First-principles data

[r²SCAN+rVV10] amorphous SiO2 with 4.1 OH per 100 Å² of surface, (cyclopentadienyl)tris(dimethylamido)hafnium adsorbed on a full inhibitor layer of acetic acid (bound by AcOH + OH* → C2H3O2* + H2O; 3.4 per nm²), A = 1.45 nm² per cell (remark: not checked against measurements; one patch of a glass that a learned potential made; the slab has a lower form): molecular adsorption energy (negative if bound) = -0.79 eV
[r²SCAN+rVV10//PBE0-D3(BJ)] the gas-phase reaction CH3CH(CH3)NH2 → CH3CHCH2 + NH3 (remark: not checked against measurements): reaction enthalpy at 298 K = 68.0 kJ/mol
[rev-vdW-DF2//r²SCAN+rVV10] otherwise H-covered Si(001)-2×1 with rebonded SB steps, reaction SbCl3(g) → SbCl2* + Cl* (dissociative adsorption) at two neighbouring rebonded atoms at a step's foot (bare Si and bare Si), 4.73 nm² cell (remark: not checked against measurements): E(product) − E(separated reactants) = -3.04 eV
[r²SCAN] interstitial H in loosely packed, low-density amorphous InGaZnO4 (4.75 g/cm³), -1 charge state, H–In bond length 1.72 Å, shortest H···O distance 2.83 Å (remark: a learned potential made the glass; this method's wavenumbers just missed their lab check): highest harmonic vibrational frequency of H = 1760 cm⁻¹, Q_B(H) = -0.33 e
[rev-vdW-DF2] cyclo[C(CH3)(SiI)CHCHCHCH] adsorbed on Si-terminated ZrSi2(021) (axes c < a < b): sum of net atomic Bader charges over the adsorbate = -1.28 e, work function change upon adsorption at one adsorbate per 0.92 nm² = -0.68 eV, top harmonic vibrational frequency of the adsorbed species = 3110 cm⁻¹
[B2GP-PLYP-D3(BJ)//ωB97X-D3(BJ)] OH⁻ + La DEA channel of gaseous La(OH) (remark: not checked against measurements; spin-contaminated; an atom's spin-orbit lowering may be too small): E_th (thermochemical, 0 K) = 3.67 eV
[DD-PBE0] interstitial oxygen in amorphous indium gallium zinc oxide (In:Ga:Zn = 10:1:1), at a site where it rests at charge 0 as a peroxide ion, with O bonded to Ga at 1.86 Å, In at 2.40 Å, and O bonded to Zn at 2.19 Å, In at 2.20 Å, In at 2.22 Å (remark: a learned potential made the glass; not checked against measurements, and a related check on crystals missed; a single hole may be bound too weakly; one site in one model): E_c − ε(0/-) = 1.39 eV, E_c − ε(-/2-) = 1.05 eV, ε(0/-) − E_v = 1.52 eV, ε(-/2-) − E_v = 1.87 eV
[r²SCAN] Si substituting for Ni at the coincidence interface of NiAl(110) with Si-terminated 3C-SiC(111), one solute atom per 1.16 nm², matched at 10:14 surface cells, rotated by 10.9°, SiC strained by 1.4% and -0.6% (remark: not checked against measurements; an idealized interface, with no sites tried inside the SiC): segregation energy at the most stable site, relative to a substitutional site in bulk NiAl (negative = favorable segregation) = -0.97 eV
[r²SCAN + dilute-defect thermodynamics] calcium monosilicide in Cmcm, Ca-rich by 0.2 at.% (remark: this method missed its lab check on diffusion in compounds; a lower path may exist; uses lower magnetic states in which it wasn't relaxed): effective activation energy for diffusion via Si vacancies along the b axis at 300 °C (formation + migration) = 3.62 eV, total effective activation energy Q_b for diffusion parallel to the b axis by the Ca antisite/vacancy defect pair at 300 °C, sum of formation and migration terms = 2.62 eV, total effective activation energy Q_b for diffusion parallel to the b axis by the Si antisite/vacancy defect pair at 300 °C, sum of formation and migration terms = 8.52 eV, effective E_a of diffusion by the divacancy mechanism at 300 °C, b direction, sum of formation and migration energies = 4.68 eV, effective Arrhenius activation energy at 300 °C for interstitial diffusion of Ca along [010], defect formation included = 3.95 eV, effective Arrhenius activation energy at 300 °C for interstitial diffusion of Si along [010], defect formation included = 4.68 eV
[LDA] superlattice of alternating (111) layers of perovskite SrTiO3 and CaHfO3, 2 and 2 cation planes in turn, stress-free, space group R3, pseudocubic axes a ≤ b ≤ c (remark: the same calculation in PBEsol on the r2SCAN+rVV10 structure missed its lab check): high-frequency dielectric constant along a = 5.08, ε_∞ along b = 5.08, ε_∞ (E ∥ c) = 5.08
[HSE06] amorphous indium gallium zinc oxide with an atomic ratio of In:Ga:Zn = 2:1:1, O vacancy (charge +1; the missing O was bonded to 1 Ga and 2 Zn; nearest metals Ga at 1.8 Å, Zn at 2.0 Å, Zn at 2.8 Å, Zn at 3.0 Å and Zn at 3.3 Å) (remark: not checked against measurements; a learned potential made the glass): excess energy over the mean of the next higher and next lower charge states (positive means never the ground state) = 0.59 eV
[r²SCAN+rVV10] H-precovered 4H-SiC(000-1) surface with bilayer steps, bare only where the reaction needs open sites, reaction N2(g) → N2* (addition to dangling bonds; one N atom bonds to each site) at an atom of a step's edge and the lower terrace's nearest (bare Si and bare C), A = 2.62 nm² per surface cell (remark: one of the step's bonds has already formed): zero-point energy correction to the adsorption energy before reaction = 0.07 eV
[PBEsol ΔSCF on r²SCAN+rVV10 geometries] bare Ru(0001), surface Ru atom (bonded to 9 Ru, and to I of the adsorbate; level with the adsorbate-free surface's top heavy atom) beside intact adsorbed HI, coverage 0.99 per nm² (remark: its lab check passed, but had no case like this; at best metastable, as a reacted form is lower): binding energy E_b of the ruthenium 3d5/2 level with respect to the Fermi energy after calibration to one experimental line = 279.72 eV, ΔBE(Ru 3d5/2) vs. the substrate peak = -0.27 eV
[PBE0-D3(BJ)//ωB97X-D3(BJ)] gaseous ReF4⁻, triplet, anion of: rhenium tetrafluoride (remark: a ground state's spin is unsure): relative electronic energy of the quintet state (triplet = 0) = -0.10 eV
[r²SCAN] lanthanum- and cerium-doped Pca2_1 ZrO2 with the two dopants on 12.5% and 6.25% of the cation sites respectively and 3.12% of the O sites vacant for charge compensation, σ = 0, single SQS configuration, Zr26La4Ce2O62 (remark: not checked against measurements; the polar phase is strongly distorted): cell length a = 5.313 Å, lattice parameter b = 5.197 Å, lattice constant c = 5.201 Å
[r²SCAN with HSE06 band edges + a polaron self-interaction correction] HZO in P-1, Y replacing Hf, ordered alloy (remark: a charge may not be stable; less sure for a partly filled d or f shell; the host's gap may be too narrow; the carriers probably lie mostly on the host's atoms; this method missed its lab check): ε(+/0) − E_v = 0.68 eV, E_c − ε(+/0) = 4.70 eV, ε(0/-) − E_v = 0.72 eV, E_c − ε(0/-) = 4.66 eV
[LDA] layered hexagonal (held flat) Ga0.75Sc0.25N with compensating vacancies on 4.17% of the cation sites and compensating vacancies on 4.17% of the N sites, σ = 0, single SQS configuration, Ga34Sc12N46 (remark: the same calculation in HSE06 missed its lab check): computed bandgap energy (counting any defect levels) = 0.69 eV
[PBEsol at r²SCAN's lattice] monoclinic hafnia, P replacing Hf, charge +1, C1 symmetry, local vibrational mode: the highest of 4 (remark: its lab check passed, but had no case like this): harmonic vibrational wavenumber = 997 cm⁻¹
[transition-state theory on HSE06-D3(BJ)//r²SCAN+rVV10] α-Al2O3(0001), hydroxylated, 15.3 bridging OH groups/nm², reaction O-H* + MoCl5 → O-MoCl4* + HCl (first ligand exchange), A = 1.37 nm² per surface cell (remark: r2SCAN+rVV10 missed its lab check on barriers): log10 k_int (k_int in s⁻¹, from an intermediate) at 100 °C = 7.3, log10 k_int (k_int in s⁻¹, from an intermediate) at 200 °C = 8.7, log10 k_int (k_int in s⁻¹, from an intermediate) at 300 °C = 9.6, log10 k_int (k_int in s⁻¹, from an intermediate) at 400 °C = 10.2
[HSE06] monoclinic zirconium dioxide in P2_1/c, N-vacancy pair (N_{O}–V_{O}), lowest-energy structure taken separately for each charge (remark: not checked against measurements): change in defect formation energy at -1.5% volumetric strain under hydrostatic deformation, charge state -1, Fermi level at the VBM = 26 meV, change in defect formation energy at +1.5% volumetric strain under hydrostatic deformation, charge state -1, Fermi level at the VBM = -14 meV, change in defect formation energy at -2% biaxial strain in the (001) plane for charge state -1, with the Fermi level at the VBM = 144 meV, change in defect formation energy at +2% biaxial strain in the (001) plane for charge state -1, with the Fermi level at the VBM = -122 meV, ΔE^f (q = -1, E_F = E_v, σ ∥ [100], ε = -1%) = 54 meV, ΔE^f (q = -1, E_F = E_v, σ ∥ [100], ε = +1%) = -54 meV
[HSE06] monoclinic arsenic selenide, Sn replacing As, Wyckoff position 4e, coordinated by 3 Se at 2.42 Å on average (remark: a charge may not be stable; not checked against measurements): ε(+/0) − E_v = 0.74 eV, E_c − ε(+/0) = 1.31 eV, ε(0/-) − E_v = 0.85 eV, E_c − ε(0/-) = 1.21 eV
[PBEsol ΔSCF on r²SCAN+rVV10 geometries] adsorbate-free Mo(110), C atom (in CH3; bonded to 3 H, and to 3 Mo of the surface) of the adsorbed product of the step SiMe3* → SiMe2* + Me* (earlier: SiMe3(NMe2) dissociates at its bond to NMe2), coverage = 0.89/nm2 (remark: its lab check passed, but had no case like this; the product may have lower forms): binding energy E_b of the carbon 1s level with respect to the Fermi energy after calibration to one experimental line = 284.38 eV
[scalar-relativistic ωB97M-V] isolated Cr⁰–Cs⁰ atom pair, lowest state found, referenced to the free atoms (remark: not checked against measurements): interaction energy ΔE_int at 0.7 Å = 651.7 eV, interaction energy ΔE_int at 0.8 Å = 410.0 eV, interaction energy ΔE_int at 0.9 Å = 266.0 eV, interaction energy ΔE_int at 1 Å = 171.9 eV, interaction energy ΔE_int at 1.1 Å = 112.4 eV, interaction energy ΔE_int at 1.2 Å = 75.93 eV
[r²SCAN] cobalt monosilicide in P2_13, free-standing 0.42 nm diameter [111] nanowire, periodic Co5Si5 cell of 10 atoms, current parallel to the wire, at 300 K (remark: not checked against measurements; partly reconstructed from the ideal cut; a lower magnetic state may have been missed; magnetic here, unlike the bulk, perhaps spuriously): ballistic conductance = 0.745 G₀, ballistic conductance normalised to cross-sectional area = 0.416 ×10¹⁵ S/m², ballistic G/A as a fraction of the bulk value = 6.18, σ/σ_bulk (same constant τ) = 9.96, majority-spin ballistic conductance fraction G_maj/(G_maj + G_min) = 100 %